## LiZrRhSn (F-43m)
PET-OMAD-S (machine-learned potential) results
isotropic shear modulus μ (Hill approximation): 59.70 GPa
Hill-averaged Young's modulus: 154.7 GPa
second-order elastic constant C<sub>11</sub>: 176.4 GPa
second-order elastic constant C<sub>12</sub>: 101.3 GPa
second-order elastic constant C<sub>44</sub>: 81.46 GPa
ν<sub>H</sub>: 0.296

## Lu<sub>8</sub>C<sub>3</sub>N (R-3m)
PET-MAD-S 1.6 (machine-learned potential) results
isotropic shear modulus μ (Hill approximation): 39.28 GPa
Hill-averaged Young's modulus: 96.76 GPa
second-order elastic constant C<sub>11</sub>: 153.3 GPa
second-order elastic constant C<sub>12</sub>: 45.39 GPa
second-order elastic constant C<sub>13</sub>: 19.47 GPa
second-order elastic constant C<sub>33</sub>: 91.14 GPa

## Cu2HPS4 (P1)
PET-OMAD-S (machine-learned potential) results
isotropic shear modulus μ (Hill approximation): 29.07 GPa
Hill-averaged Young's modulus: 73.13 GPa
ν<sub>H</sub>: 0.258
longitudinal sound velocity v<sub>l</sub> (polycrystalline): 4.906 km/s
transverse wave speed c<sub>T</sub> in a polycrystalline solid: 2.803 km/s
Debye temperature (elastic): 367.1 K

## MnFeCo<sub>2</sub>Ni<sub>6</sub> (P2<sub>1</sub>/m)
MEAM (force field) results
isotropic shear modulus μ (Hill approximation): 81.34 GPa
Hill-averaged Young's modulus: 213.7 GPa
maximum zone-centre phonon frequency ω<sub>max</sub> of the modelled cell: 306.1 cm^-1
ΔE<sub>mix</sub> vs. P21/m MnFe<sub>3</sub>Ni<sub>6</sub> and P21/m MnCo<sub>3</sub>Ni<sub>6</sub>: -7.272 meV/atom
ν<sub>H</sub>: 0.313
longitudinal sound velocity v<sub>l</sub> (polycrystalline): 5.904 km/s

## Nb<sub>2</sub>VNi (Ama2)
SevenNet-0 (machine-learned potential) results
isotropic shear modulus μ (Hill approximation): 46.93 GPa
Hill-averaged Young's modulus: 130.2 GPa
maximum zone-centre phonon frequency ω<sub>max</sub> of the modelled cell: 218.0 cm^-1
ΔE<sub>mix</sub> vs. Pm-3n V<sub>3</sub>Ni and Pm-3n Nb<sub>3</sub>Ni: 45.77 meV/atom
ν<sub>H</sub>: 0.387
longitudinal sound velocity v<sub>l</sub> (polycrystalline): 5.643 km/s

## Y<sub>3</sub>LuSi<sub>4</sub> (Cm)
PET-OMat-S (machine-learned potential) results
isotropic shear modulus μ (Hill approximation): 62.36 GPa
Hill-averaged Young's modulus: 151.5 GPa
maximum zone-centre phonon frequency ω<sub>max</sub> of the modelled cell: 366.4 cm^-1
ν<sub>H</sub>: 0.215
longitudinal sound velocity v<sub>l</sub> (polycrystalline): 5.646 km/s
transverse wave speed c<sub>T</sub> in a polycrystalline solid: 3.403 km/s

## Zr<sub>2</sub>Ta<sub>4</sub>Mo<sub>2</sub>SiGe<sub>3</sub> (C2)
PET-OMAD-S (machine-learned potential) results
isotropic shear modulus μ (Hill approximation): 91.07 GPa
Hill-averaged Young's modulus: 233.2 GPa
maximum zone-centre phonon frequency ω<sub>max</sub> of the modelled cell: 373.6 cm^-1
ΔE<sub>mix</sub> vs. Fmm2 ZrTa<sub>2</sub>MoSi<sub>2</sub> and Fmm2 ZrTa<sub>2</sub>MoGe<sub>2</sub>: 0.648 meV/atom
ν<sub>H</sub>: 0.281
longitudinal sound velocity v<sub>l</sub> (polycrystalline): 5.166 km/s

## TiCu<sub>4</sub> (I4/m)
PET-OMAD-S (machine-learned potential) results
isotropic shear modulus μ (Hill approximation): 55.00 GPa
Hill-averaged Young's modulus: 146.1 GPa
second-order elastic constant C<sub>11</sub>: 196.2 GPa
second-order elastic constant C<sub>12</sub>: 108.2 GPa
second-order elastic constant C<sub>13</sub>: 122.7 GPa
second-order elastic constant C<sub>33</sub>: 174.5 GPa

## Rb<sub>2</sub>Mg<sub>2</sub>BiAs (Imma)
PET-OMat-S (machine-learned potential) results
isotropic shear modulus μ (Hill approximation): 11.93 GPa
Hill-averaged Young's modulus: 29.12 GPa
maximum zone-centre phonon frequency ω<sub>max</sub> of the modelled cell: 265.3 cm^-1
ΔE<sub>mix</sub> vs. P4/nmm RbMgAs and P4/nmm RbMgBi: 16.20 meV/atom
ν<sub>H</sub>: 0.220
longitudinal sound velocity v<sub>l</sub> (polycrystalline): 2.840 km/s

## K<sub>2</sub>Na<sub>2</sub>SeTe (P4mm)
r²SCAN results
isotropic shear modulus μ (Hill approximation): 11.47 GPa
Hill-averaged Young's modulus: 29.00 GPa
second-order elastic constant C<sub>11</sub>: 39.24 GPa
second-order elastic constant C<sub>12</sub>: 5.95 GPa
second-order elastic constant C<sub>13</sub>: 15.11 GPa
second-order elastic constant C<sub>33</sub>: 33.80 GPa

## KNaLiRhH6 (F-43m)
HSE results
isotropic shear modulus μ (Hill approximation): 22.39 GPa
Hill-averaged Young's modulus: 55.81 GPa
maximum zone-centre phonon frequency ω<sub>max</sub> of the modelled cell: 1894 cm^-1
ΔE<sub>mix</sub> vs. Fm-3m Na<sub>2</sub>LiRhH<sub>6</sub> and Fm-3m K<sub>2</sub>LiRhH<sub>6</sub>: 16.59 meV/atom
ν<sub>H</sub>: 0.246
longitudinal sound velocity v<sub>l</sub> (polycrystalline): 4.917 km/s

## Fe<sub>5</sub>Co<sub>4</sub>Pd (P4/m)
EAM (force field) results
isotropic shear modulus μ (Hill approximation): 66.59 GPa
Hill-averaged Young's modulus: 178.5 GPa
second-order elastic constant C<sub>11</sub>: 281.8 GPa
second-order elastic constant C<sub>12</sub>: 107.1 GPa
second-order elastic constant C<sub>13</sub>: 168.2 GPa
second-order elastic constant C<sub>33</sub>: 221.7 GPa